Computed values

SevenNet-0 (machine-learned potential) run on NbRh2Co (#123) finished: bulk elastic modulus = 252 GPa
HSE06 run on Hg2MgTe3 (#139) (remark: without LO-TO splitting) finished: highest optical phonon frequency at Γ = 152 cm⁻¹
HSE06 run on Li2Ba2BiSb (#74) finished: calculated smallest valence-to-conduction band gap at the same k-point = 0.741 eV
DD-r2SCANH run on CsPo (#55) finished: calculated smallest valence-to-conduction band gap at the same k-point = 1.748 eV